hcp-Ru (213̄1) twin boundary (solute: W), sitting substitutionally on Ru positions, solute excess counted as 1.07 solute atoms per nm² | PBEsol + Landauer transport (remark: the same calculation in r2SCAN missed its lab check on pure metals' clean boundaries; may not be converged) | impurity-induced excess boundary resistance (resistance × area): 0.022 fΩ m² | specific resistance: 0.789 fΩ m² | 1 − T̄ (T̄ = mean electron transmission probability): 54.4 % | Landauer–Büttiker conductance per unit area: 0.6892 ×10¹⁵ S/m²
glassy In₂O₃, In atom (bonded to 5 O and 1 H; to 6 O without the defect; 1.96 Å from the defect) at an O vacancy holding one H (charge -1; as H on metal; the missing O was bonded to 3 In; nearest metals In at 1.4 Å, In at 1.9 Å, In at 2.3 Å, In at 3.1 Å and In at 3.8 Å) | LAK on r2SCAN geometries (remark: such values missed their lab check, which had only other elements; a learned potential made the glass; metals trap two of the electrons, and in HSE06 such forms are almost never as stable as charge +1) | ¹¹⁵In quadrupole coupling C_Q (eQV_zz/h): 290 MHz
4H-carborundum, oxygen–germanium complex (O_C–Ge_Si), 4H polytype, charge 0, on the Si site with 4 C at 1.89 to 1.90 Å and the C site with 4 Si at 1.89 Å, atom: O with 2 Si at 1.68 Å, part of the defect | r²SCAN | ground-state q_Bader(O): -1.67 e
H_i near the SiO₂/Si₀.₇₅Ge₀.₂₅(110) interface, Si₀.₇₅Ge₀.₂₅ coherently strained to Si, 0.1 Å from interface 2 inside Si₀.₇₅Ge₀.₂₅, charge-dependent bonding: 2 Si at +1, 1 Si at -1 | HISS (remark: one site in one model; its depth differs with its charge; the same calculation in HSE06 missed its lab check) | thermodynamic charge transition level ε(+1/-1) referenced to the Si₀.₇₅Ge₀.₂₅ valence band maximum: 0.68 eV
gaseous YCl3(NCMe)⁻, doublet, anion of: (acetonitrile)trichloroyttrium | ωB97X-D3(BJ) | distance from central Y to ligand Cl: 2.513 angstrom | r(Y-N): 2.198 angstrom | smallest Cl–Y–Cl bond angle: 109 ° | θ_max(Cl–Y–Cl): 111 ° | θ_min(Cl–Y–N): 108 ° | maximum Cl-Y-N angle: 110 °
AlN (aluminium nitride), vacancy–oxygen complex (V_Al–O_N), charge 0, spin 1, about Cs symmetry, nucleus: Al with 4 N at 1.87 to 1.89 Å, 1.87 Å from the atom with the most spin, mean of 2 alike, the lower in isotropic coupling's size of 2 such | HSE06 (remark: the isotropic part lacks core polarization) | a_iso(²⁷Al): -13.4 MHz | axial hyperfine coupling constant b of ²⁷Al with A∥ = a + 2b: 0.46 MHz
CHCCH adsorbed on the (101̄2) facet of TaSi₂ with Si as the terminating layer | rev-vdW-DF2 (remark: the surface itself rearranges) | shortest adsorbate-to-substrate C–Si bond distance: 1.88 angstrom | shortest adsorbate-to-substrate C–Ta bond distance: 2.20 angstrom | adsorbate C–H bond length: 1.10 angstrom | longest C-C bond length in the adsorbate: 1.41 angstrom
Hf₀.₅Zr₀.₅O₂ (polar orthorhombic, No. 29) doped with Gd and Ta on 3.12% and 3.12% of the cation sites respectively, stress-free, one Hf₁₅Zr₁₅GdTaO₆₄ SQS, monodomain, 1 = long axis, 3 = polarization direction with fluorite as the nonpolar reference | LDA (remark: not checked against measurements) | d33: -3.2 pm/V | d31: -1.3 pm/V | d32: -2.2 pm/V | d15: -1.8 pm/V | d24: 8.4 pm/V | clamped-film piezoelectric coefficient d33,f along c: -4.41 pm/V
2-atom tungsten nucleus on the clean monoclinic HfO₂(1̄11) surface, minimum-energy surface-parallel geometry | r2SCAN+rVV10 | smallest W-W separation within the cluster: 2.17 angstrom | shortest interatomic distance to O in the surface: 2.01 angstrom | Q_Bader of the cluster: 0.46 e | sum of the Hirshfeld spin moments of the cluster atoms: 0.0 μ_B | cluster/support interaction energy with the isolated cluster kept at its adsorbed geometry (positive for attraction): 3.94 eV
wet-etch step in which aqueous OH⁻ cleaves the Si-Si bond of the Si(OSiH₃)₃-SiH₃ cluster representing the silicon underlying the native oxide, with 3 extra explicit water molecules and 1 M etchant, via an associative route | ωB97M-V/SMD//B3LYP-D4 (remark: this method missed its lab check) | Gibbs free energy of the reactant complex relative to the separated reactants at 25 °C: 42.5 kJ/mol | G_rel of the Si–O bond-forming, H-transfer transition state TS1 (25 °C, zero at separated reactants): 42.5 kJ/mol | G_rel of the 1st intermediate (adduct, T = 25 °C, referenced to separated reactants): 1.7 kJ/mol | ΔG‡ of TS2 (Si–Si scission, 25 °C) measured from the separated reactants: 25.3 kJ/mol | second-intermediate free energy referenced to the free reactants (bond broken, entering group bonded to the centre, 25 °C): -16.4 kJ/mol | Gibbs free energy change from the separated reactants to the product complex at 25 °C: -133.2 kJ/mol
wz-AlN:Be,Ge with 25% Be and 25% Ge as percentages of all cation sites, fully relaxed Al₂₄Be₁₂Ge₁₂N₄₈ supercell, one special quasi-random structure | r²SCAN | longitudinal acoustic velocity along c (open circuit): 10.10 km/s
HfZrO4 (Pc), Si on Hf's site, an ordered alloy, in its lowest form at each charge | HSE06 (remark: not checked against measurements) | change in defect formation energy at -1.5% volumetric strain under hydrostatic deformation, charge state 0: 133 meV | change in defect formation energy at +1.5% volumetric strain under hydrostatic deformation, charge state 0: -138 meV | strain-induced shift in formation energy under -2% in-plane biaxial strain on (001), charge state q = 0: 217 meV | strain-induced shift in formation energy under +2% in-plane biaxial strain on (001), charge state q = 0: -312 meV | formation energy relative to the unstrained crystal at -1% strain under [100] uniaxial stress, defect charge 0: 61 meV | formation energy relative to the unstrained crystal at +1% strain under [100] uniaxial stress, defect charge 0: -73 meV